Simulation summary

We ran HISS on N on O's site with added H near the interface of amorphous Al2O3 on amorphous InGaZn4O7 (0.3 Å into the amorphous Al2O3 from interface 1) (remark: one site in one model; one charge is only metastable; the same calculation in HSE06 missed its lab check) and found that its (0/-1) charge transition level above the VBM of amorphous InGaZn4O7 is 6.35 eV and its (0/-2) charge transition level above the VBM of amorphous InGaZn4O7 is 4.51 eV.
When interstitial C near the interface of amorphous HfO2 on amorphous InGaZn4O7 (1.1 Å into the amorphous InGaZn4O7 from interface 2, bonded to 3 O at charge +4, bonded to 1 In + 2 O at charge 0) is calculated with r²SCAN (remark: one site in one model; one charge is only metastable; not converged with the cell's size; an unsure charge correction; its depth differs with its charge; the same calculation in HSE06 missed its lab check), the (+4/+3) charge transition level above the VBM of amorphous InGaZn4O7 is 3.33 eV.